Task: estimate the DFT-LDA result for the strontium hafnium titanium oxide Sr2HfTiO6 (P4/mmm, #123) (at p = 12 GPa).
Answer: direction-averaged hole mass m_h (harmonic mean) 1.131 m_e

Q: What does r2SCAN meta-GGA give for the barium strontium titanium oxide BaSr2Ti3O9 (P4/mmm, #123)?
A: The density is 5.424 g/cc, the average nearest-neighbor distance is 2.124 Å, the a is 3.942 Å, the length of lattice vector c is 11.82 Å and the avg. NN distance at the Ti site (6 neighbors) is 1.971 Å.

Task: estimate the PET-OMat-S (machine-learned potential) result for cubic CsSnBr3 (Pm-3m) (+2% uniaxial strain along [110]) (remark: without LO-TO splitting).
Answer: highest phonon wavenumber at q = 0 (without LO–TO splitting) 53 cm-1

Task: estimate the DFT (PBE) result for La2YLuO6 (P3m1) (at 1.5 GPa).
Answer: volume per atom 15 Å3/atom

Task: estimate the vdW-DF-C09 result for ZrTiBr3Cl3 (P31m) (+1% biaxial strain in the (0001) plane).
Answer: volume per atom 26 Å3/atom

Task: estimate the PET-MAD-S 1.6 (machine-learned potential) result for the sodium silver chloride NaAgCl2 (P-3m1, #164) (under biaxial strain of -1.5% in the (0001) plane).
Answer: energy difference ΔE with respect to the unstrained lattice 1.148 meV per atom and mean in-plane stress σ_∥ (positive = tensile) -0.574 GPa

Task: estimate the DFT (PBEsol) result for TaAu3Se2Te2 (Cmm2, #35).
Answer: computed energy gap 0.7 eV

Q: What does r2SCAN meta-GGA give for CuAu-ordered GaInSb2 (P-4m2, #115) (+5.4% [100]/[001] shear strain)?
A: The average nearest-neighbor distance is 2.699 Å, the shortest Ga–neighbor distance in the first coordination shell is 2.659 Å and the longest Ga–X distance (X = first-shell neighbor) is 2.719 Å.

Q: What does DFT (PBE) give for the vanadium tin selenide VSn2Se6 (P-3m1, #164)?
A: The density of states within about 0.2 eV of the Fermi energy is 0.357 states/eV per atom, the spin polarization near the Fermi level is 68.72 % and the maximum local spin moment is 1.815 μB.

Q: What does DFT (PBE) give for the vanadium ruthenium carbide V7Ru6C8 (P6/m, #175)?
A: The E_form is 0.1 eV per atom.

Task: estimate the MACE-MPA-0 (machine-learned potential) result for the manganese iron oxide Mn3Fe3O8 (R-3m, #166) (remark: not the ground state).
Answer: lowest zone-center optical phonon frequency (negative if imaginary) -211.0 cm-1

Q: What does DFT (PBEsol) give for In2Ga2P3As (R3m)?
A: The volume per atom is 23 Å3/atom.

Task: estimate the PET-OMat-S (machine-learned potential) result for the chromium tin phosphide Cr3SnP (P-42_1m, #113).
Answer: volume per atom 16 Å3/atom

Q: What does SevenNet-0 (machine-learned potential) give for CrMoO6 (P4212) (remark: without LO-TO splitting)?
A: The highest phonon wavenumber at q = 0 (without LO–TO splitting) is 1046 cm-1.

Q: What does rSCAN give for In3PAs2 (P3m1)?
A: The direction-averaged hole mass m_h (harmonic mean) is 0.062 m_e.

Task: estimate the r2SCAN meta-GGA result for TiWN2 (P3m1).
Answer: E_form -1.1 eV per atom

Task: estimate the PET-OMAD-S (machine-learned potential) result for CaZn2Ga2 (P4/nmm).
Answer: volume per atom 18 Å3/atom

Task: estimate the DFT-LDA result for intermetallic CoAuCu2Sn4 (P3m1, #156) (at p = 4.5 GPa).
Answer: computed energy gap 0.0 eV

Task: estimate the SevenNet-0 (machine-learned potential) result for the strontium nickel cobalt oxide Sr2NiCoO6 (P4/mmm, #123).
Answer: shear modulus (VRH average) 41.95 GPa, Young's modulus E in the Hill approximation 112.1 GPa, C11 179.2 GPa, C12 84.96 GPa, C13 89.60 GPa and C33 142.4 GPa

Q: What does PBE+D3(BJ) give for NiO2 (nickel dioxide) (Fd-3m, #227)?
A: The volume per atom is 10 Å3/atom.

Q: What does DFT (PBEsol) give for Mg5Se4Te (I-4m2) (remark: without LO-TO splitting)?
A: The highest phonon wavenumber at q = 0 (without LO–TO splitting) is 317 cm-1.

Q: What does DFT (PBEsol) give for an isolated sheet of GeSe (germanium selenide)?
A: The VBM depth below vacuum is 4.3 eV.

Q: What does PBE+D3(BJ) give for Zn8S5Se3 (P3m1, #156)?
A: The volume per atom is 21 Å3/atom.

Task: estimate the PBE+D3 result for the indium gallium aluminum phosphide InGaAl2P4 (R3m, #160) (under biaxial strain of +0.75% in the (10-10) plane).
Answer: volume per atom 22 Å3/atom